Simulation summary

Compound  Symmetry  Case  Method  Remark  Result
reaction Co(acac)2* → Co(CH3C(O)CHC(CH2)O)(acac)* + H* on Si-terminated CoSi2(111) precovered with 6.1 Co per nm²  -  1.49 nm² cell, acac: acetylacetonate  RPBE//rev-vdW-DF2  -  activation barrier relative to the adsorbed reactant 0.83 eV; E_TS relative to the gas-phase reactant 0.49 eV; transition-state energy relative to that on the clean surface, both referenced to the gas phase -0.55 eV
first transition state in the aqueous cleavage of the Si-N bond of Si(CH3)2(NH2)-NHSiH3 (a cluster model of SiCN) by F⁻ with NH4⁺  -  3 further explicit waters, etchant at 1 mol/L, its parts already together, associative path; at this point: Si-F forms and H transfer  B3LYP-D4/C-PCM  -  r(Si–N_leaving) 1.955 angstrom; imag. freq. (abs. value) 1083 cm⁻¹; internuclear distance of the nascent Si–F bond 1.910 angstrom; attack angle relative to the bond to the leaving group 173 degrees
a-HfO₂ with 6.7 F/nm²  -  ligand transfer F* + Sn(acac)2 → acac* + SnF(acac), which hands acac to a top Hf atom (originally bonded to 5 F and 1 O), 1.19 nm² cell  r2SCAN+rVV10  not checked against measurements; one patch of a glass that a learned potential made; the surface is metastable, as it has a lower form  adsorption energy E_ads prior to reaction, with negative values for exothermic adsorption -1.65 eV; E_rxn, isolated reactants to isolated products -0.67 eV; ΔE_rxn (separated reactants → adsorbed products, before desorption) -1.39 eV; product desorption energy 0.73 eV
amorphous gallium zinc oxide with an atomic Ga:Zn ratio of 1:2  -  Zn atom (neighbours O at 1.85, 1.85 and 1.91 Å; nearest metal Zn at 2.96 Å; 2.18 Å from the defect) at an O vacancy (charge +2; the missing O was bonded to 1 Ga and 2 Zn; nearest metals Zn at 1.8 Å, Ga at 1.9 Å, Zn at 2.2 Å, Ga at 3.1 Å and Zn at 3.4 Å)  HSE06 on r2SCAN geometries  such values missed their lab check; a learned potential made the glass; includes a lasting rearrangement of the glass  ⁶⁷Zn quadrupole coupling constant (C_Q) 59.1 MHz; electric field gradient asymmetry parameter 0.35
hydroxylated (101) face of α-cristobalite SiO₂ with 4.9 OH nm⁻² present as single silanols  -  band of the Si-O stretch of OH bonded to Si (2 modes per cell) at the reacting site after the step Hf-O-H* + InMe3 → Hf-O-InMe2* + CH4 (earlier: HfCl4 binds at O-H and loses Cl as HCl, then H2O replaces the grafted group's Cl with OH, releasing HCl (three times)), 1.6 nm² cell  GGA-PBEsol  such values missed their lab check in r2SCAN+rVV10; noisy force constants; the product may have lower forms  harmonic freq. (intensity-weighted avg.) 941 cm⁻¹
zinc-blende InP  F-43m  Nb on In's site, net spin 1 μB at charge +1 and 2 μB at charge 0  HSE06  such values missed their lab check  full width at half maximum of the emission band at 0 K for electron capture at charge +1 0.14 eV; emission bandwidth at 0 K for hole capture by a center of charge 0 0.14 eV
ceria (CeO₂)  -  point defect Hf(Ce)  HSE06  -  ZPL energy for electron capture by the +3 charge state 2.69 eV; reorganization energy for electron capture by the q = +3 defect 1.06 eV; average phonon energy for electron capture in charge state +3 91 meV; lower bound on the HR factor for electron capture at charge +3 11.7; classical energy barrier to non-radiative electron capture by the defect in charge state +3 0.62 eV; free-to-bound emission peak (radiative electron capture, initial q = +3) 1.62 eV
second transition state in the aqueous cleavage of the Si-N bond of SiH3-NHSiH3 (a cluster model of hydrogen-rich nitride or polysilazane) by H3PO4  -  3 further explicit waters, etchant at 1 mol/L, associative path; at this point: Si-N breaks  ωB97M-V/SMD//B3LYP-D4  -  Si(central)–N(leaving) Wiberg index 0.07; IAO net charge q(Si) of the central atom 0.99 e; IAO charge on the leaving N -1.02 e